At the PBE+D3 level, SnSiO4 [Cmmm] ((001) biaxial strain, ε = +2%) shows a lowest zone-center optical phonon frequency (negative if imaginary) of 133.7 cm⁻¹.